{"formula": "Co2Si-type Ni₂Ge", "case": "-0.75% biaxial strain in the (001) plane", "xc": "GGA-PBEsol", "DOS within ~0.4 eV of EF [states/eV per atom]": 0.492, "strain energy per atom [meV atom⁻¹]": 1.230, "average in-plane normal stress (+ tensile, − compressive) [GPa]": -2.062}
{"formula": "trigonal MoTi₂CN₂", "sg": "P3̄m1, no. 164", "case": "+2.4% uniaxial strain along [1-100]", "xc": "GGA-PBEsol", "DOS within ~0.4 eV of EF [states/eV per atom]": 0.406, "strain energy per atom [meV atom⁻¹]": 6.990, "stress along the uniaxial loading direction (positive for tension) [GPa]": 9.783}
{"formula": "trigonal WZr₂SnTe₈", "sg": "P3m1, no. 156", "xc": "rev-vdW-DF2", "DOS within ~0.4 eV of EF [states/eV per atom]": 0.547}
{"formula": "trigonal Sn₂NiAu", "sg": "P3m1, no. 156", "xc": "r²SCAN", "DOS within ~0.4 eV of EF [states/eV per atom]": 0.390}
{"formula": "orthorhombic Ti₃WO₈", "sg": "Cmmm, no. 65", "xc": "revPBE", "remark": "doubtful", "DOS within ~0.4 eV of EF [states/eV per atom]": 0.501, "spin polarisation of the electronic states near the Fermi level [%]": 23.24}
{"formula": "MoNbAl4", "sg": "P2", "xc": "r2SCAN+D3(BJ)", "DOS within ~0.4 eV of EF [states/eV per atom]": 0.677}
{"formula": "Hf5Si3", "sg": "P63/mcm", "case": "on the lattice of Ti5Si3", "xc": "PBE+rVV10L", "DOS within ~0.4 eV of EF [states/eV per atom]": 0.380}
{"formula": "orthorhombic SnGeSi", "sg": "Pmm2, no. 25", "case": "+0.75% uniaxial strain along [001]", "xc": "GGA-PBE", "DOS within ~0.4 eV of EF [states/eV per atom]": 0.093}
{"formula": "As8Te9", "sg": "R-3m", "case": "-1.5% biaxial strain in the (0001) plane, other dimensions held", "xc": "PBE+D3(BJ)", "DOS within ~0.4 eV of EF [states/eV per atom]": 0.202, "strain energy per atom [meV atom⁻¹]": 5.103, "average in-plane normal stress (+ tensile, − compressive) [GPa]": -2.097}
{"formula": "tetragonal Mn₂Ca₂N", "sg": "P4/mmm, no. 123", "xc": "GGA-PBEsol", "DOS within ~0.4 eV of EF [states/eV per atom]": 0.840}
{"formula": "orthorhombic Ta₃HfO₈", "sg": "Cmmm, no. 65", "xc": "DFT-LDA", "remark": "doubtful", "DOS within ~0.4 eV of EF [states/eV per atom]": 0.800}
{"formula": "tetragonal PbLi₂GeS₄", "sg": "P4̄2₁m, no. 113", "xc": "GGA-PBEsol", "DOS within ~0.4 eV of EF [states/eV per atom]": 0.198, "ΔE relative to the I4̄2m configuration [meV atom⁻¹]": 256.6}